Calculated properties

Task: estimate the r2SCAN+rVV10 result for spinel ZnCr2S4 (space group Fd-3m) (remark: doubtful: it includes the strain energy of another functional's geometry).
Answer: energy of formation -1.14 eV per atom

Q: What does SevenNet-l3i5 (machine-learned potential) give for a neutral H interstitial defect (Hᵢ) in Ni (space group I4/mmm, No. 139) (under +1.5% of biaxial strain in the (001) plane, 27-atom cell, from the pure elements)?
A: The defect formation energy is 0.15 eV.